Calculated properties

At the DD-PBE0 on HSE06 geometries level, Sr replacing Hf adjacent to interstitial H in ordered Hf$_{0.5}$Zr$_{0.5}$O$_2$ (#7) (polar orthorhombic phase, Hf and Zr in alternate (001) planes, charge 0, spin 1/2, about C1 symmetry, nucleus: Zr with 7 O at 2.02 to 2.29 Å, 4.02 Å from the atom with the most spin) (remark: this charge is never the stable one; the isotropic part is numerically unsure by about 3 MHz; the isotropic part lacks core polarization) shows an isotropic ⁹¹Zr hyperfine coupling a of -16.0 MHz.

At the hybrid DFT (HSE06) level, Cl replacing O adjacent to Nb replacing Zr in monoclinic ZrO$_2$ (charge -1, spin 1/2, on the O site with 3 Zr at a mean 2.09 Å, about C1 symmetry, nucleus: Zr with 7 O at 2.11 to 2.31 Å, 3.02 Å from the atom with the most spin) (remark: hardly checked against measurements for such a metal; the isotropic part is numerically unsure by about 3 MHz; the isotropic part lacks core polarization) shows an isotropic ⁹¹Zr hyperfine coupling a of -6.99 MHz.

At the r²SCAN on HSE06 geometries level, Y replacing Al adjacent to Zr replacing Al in 2H-AlN (charge -1, spin 1, about Cs symmetry, nucleus: Zr with 5 N at 2.10 to 2.79 Å, part of the defect and with the most spin) (remark: hardly checked against measurements for such a metal; sensitive to the k-mesh; much of the isotropic part may be the PAW potential's error; the isotropic part is numerically unsure by about 3 MHz; the orbital term is left out, and may be large; the isotropic part lacks core polarization; in a test radical the isotropic part was over 25% off the all-electron value) shows an isotropic ⁹¹Zr hyperfine coupling a of -10.4 MHz.